DFT-r2SCAN gives inverse Heusler Mn2CoSi (space group F-43m) (remark: doubtful) a lattice constant a of 5.641 Å, a density of 7.285 g/cm³, a mean distance to the nearest neighbour of 2.443 Å and a mean distance from Si to its 8 nearest neighbours of 2.443 Å.